At the GGA-PBEsol level, ZrTi9Ge6 (space group Amm2) (+0.8% biaxial strain in the (010) plane) shows a density of states N(E) averaged over approximately EF ± 0.4 eV of 0.737 states/eV per atom, an energy relative to the unstrained structure of 1.180 meV atom⁻¹ and an avg. in-plane stress (+ = tension) of 2.078 GPa. According to PBE+D3(BJ), monoclinic GeSi2N4 (space group Cc, No. 9) has a computed bandgap of 3.31 eV.